DFT results

clean, dimerized Si0.5Ge0.5(100) with p(2x2) dimer buckling, surface Si atom (bonded to Si and 2 Ge, and to P of the adsorbate; 0.7 Å below the adsorbate-free surface's top heavy atom) beside intact adsorbed PH3, areal coverage of 0.82 per square nanometer; r²SCAN on r²SCAN+rVV10 geometries (remark: one random arrangement of the alloy); initial-state Bader charge of Si (no core hole): 0.29 e; final-state Bader charge of Si, including the core-hole charge: -0.52 e
beta-trisilicon tetranitride, nearest-neighbor C(Si)–Ti(Si) pair, net charge -2 e; r2SCAN (remark: the ground state's spin is unsure); QTAIM charge of a single Si atom 2.8 Å away from the defect centre: 3.08 e; N Bader charge (mean of 2 atoms, 2.8 Å from defect centre): -2.13 e; QTAIM charge of a single Si atom 2.9 Å away from the defect centre: 3.07 e; QTAIM charge of a single N atom 3.1 Å away from the defect centre: -2.32 e; QTAIM charge of a single Si atom 3.4 Å away from the defect centre: 3.08 e; QTAIM charge of a single N atom 3.6 Å away from the defect centre: -2.21 e
F/Si(100)-(2×1) (1 ML, one F per dimer atom), surface Si atom (bonded to 3 Si, and to F of the adsorbate; 2.8 Å below the adsorbate-free surface's top heavy atom) beside reacted ClF3 (split into Cl (on Si) and 3 × F (on Si)), areal coverage of 0.85 per square nanometer; r²SCAN on r²SCAN+rVV10 geometries (remark: other products may be lower); initial-state Bader charge of Si (no core hole): 0.67 e; final-state Bader charge of Si, including the core-hole charge: -0.38 e